Simulation summary

## bare (001) surface of monoclinic HfO2, Si atom (in Cl4Si2; bonded to 2 Cl and Si, and to O of the surface; one of 2 alike) of reacted Si2Cl6 (split into Cl4Si2 (on O) and 2 × Cl (on Hf)), 0.95 nm⁻² coverage
PBEsol ΔSCF on r²SCAN+rVV10 geometries results
remark: its lab check passed, but had no case like this; the surface is metastable, as it has a lower form; other products may be lower
binding energy Eb of the silicon 2p3/2 level with respect to the vacuum level of the surface without adsorbates (calibrated to one measured line): 107.05 eV

## clean Si(100)-p(2×2) surface with asymmetric dimers, Si atom (in Cl3Si; bonded to 3 Cl, and to Si of the surface) of the adsorbed product of the step SiCl3* → SiCl2* + Cl* (earlier: Si2Cl6 dissociates at its bond to SiCl3; SiCl3 = trichlorosilyl), 0.85 nm⁻² coverage
r²SCAN ΔSCF on r²SCAN+rVV10 geometries results
remark: its lab check passed, but had no case like this; the product may have lower forms
binding energy Eb of the silicon 2p3/2 level with respect to the vacuum level of the surface without adsorbates (calibrated to one measured line): 107.37 eV
ΔEB(Si 2p3/2) relative to the substrate line: 3.13 eV
ΔBE_initial(Si 2p3/2) vs. substrate peak: 2.26 eV
final-state component of the Si 2p3/2 CLS (referenced to the substrate line): 0.87 eV

## Si0.5Ge0.5(100)-p(2×2) (clean, asymmetric-dimer model), surface Si atom (bonded to Si and 2 Ge, and to Cl of the adsorbate; 0.7 Å below the adsorbate-free surface's top heavy atom) beside intact adsorbed MoO2Cl2, 0.82 nm⁻² coverage
HSE06 ΔSCF on r²SCAN+rVV10 geometries results
remark: its lab check passed, but had no case like this; one random arrangement of the alloy; at best metastable, as a reacted form is lower
binding energy Eb of the silicon 2p3/2 level with respect to the vacuum level of the surface without adsorbates (calibrated to one measured line): 105.02 eV
ΔEB(Si 2p3/2) relative to the substrate line: 0.80 eV

## Ru(0001) with 1 ML of H in fcc sites, Si atom (bonded to H and 2 Cl, and to 3 Ru of the surface) of intact adsorbed SiCl2, 0.99 nm⁻² coverage
r²SCAN ΔSCF on r²SCAN+rVV10 geometries results
remark: its lab check passed, but had no case like this; a bond of the surface opens
EB(Si 2p3/2) (EF = 0, calibrated to one experimental line): 100.93 eV

## bare C54-TiSi2(001), surface Si atom (bonded to Si and 4 Ti, and to Zr of the adsorbate; level with the adsorbate-free surface's top heavy atom; one of 2 alike) beside reacted ZrCp(NMe2)3 (split into C9H17N2Zr (on Si and Ti) and C2H6N (on Ti)), coverage 0.64 per nm²
RPBE ΔSCF on r²SCAN+rVV10 geometries results
remark: its lab check passed, but had no case like this; the thin slab distorts; the surface is metastable, as it has a lower form; other products may be lower
EB(Si 2p3/2) (EF = 0, calibrated to one experimental line): 99.10 eV
ΔEB(Si 2p3/2) relative to the substrate line: 0.02 eV

## beta-Si3N4 (0001) (clean surface), surface Si atom (bonded to 3 N, and to O of the adsorbate; 0.2 Å below the adsorbate-free surface's top heavy atom) beside reacted HCOOH (split into OH (on Si) and CHO (on N and Si)), 0.67 nm⁻² coverage
HSE06 ΔSCF on r²SCAN+rVV10 geometries results
remark: its lab check passed, but had no case like this; the surface is metastable, as it has a lower form; other products may be lower
binding energy Eb of the silicon 2p3/2 level with respect to the vacuum level of the surface without adsorbates (calibrated to one measured line): 107.98 eV
ΔEB(Si 2p3/2) relative to the substrate line: 1.17 eV